Formula & Symmetry & Method & Average electron effective mass [mₑ] \\
\hline
GeSnO3 & Amm2 & PBE+U & 0.36 \\
HfGe2SiO8 & P3 & GGA-PBEsol & 0.68 \\
ilmenite cadmium titanate & - & mBJ & 2.82 \\
Sc$_{5}$In$_{2}$N$_{7}$ & No. 166 & WC & 0.47 \\